Task: estimate the r2SCAN+rVV10 result for C12H12N2Te2 [P-1] (at 8 GPa).
Answer: theoretical smallest direct gap 1.193 eV